First-principles data

- amorphous Ga-Zn oxide (Ga:Zn = 1:5), Zn atom (bonded to 4 O; 3.09 Å from the defect) at interstitial H (charge -1; as a hydroxyl; nearest metals Zn at 2.2 Å, Ga at 2.3 Å, Zn at 2.5 Å, Zn at 2.6 Å and Zn at 2.7 Å): LAK on r²SCAN geometries (remark: such values missed their lab check; a learned potential made the glass; metals trap two of the electrons, and in HSE06 such forms are almost never as stable as charge +1; includes a lasting rearrangement of the glass) C_Q (e²qQ/h) of ⁶⁷Zn 13.2 MHz
- bare RuAl(110), O atom (bonded to C and Si, and to Ru of the surface) of intact adsorbed Si(OEt)4, coverage 1.00 per nm²: r²SCAN+rVV10 (remark: at best metastable, as a reacted form is lower) bond distance R(O–C) 1.43 Å, bond distance R(O–Si) 1.72 Å, adsorbate–substrate bond distance d(O–Ru) 2.23 Å, height above the topmost non-hydrogen atom of the adsorbate-free surface 2.3 Å